PET-OMAD-S (machine-learned potential) predicts that orthorhombic CuZnS2 (Pmc21, no. 26) (-0.75% uniaxial strain parallel to [100]) has a ΔE vs. the undeformed cell of 0.172 meV per atom and a uniaxial stress σ (positive in tension) of -0.404 GPa.

DFT (PBEsol) predicts that ZrSi2N4 (Cc) has a theoretical band gap E_g of 1.68 eV.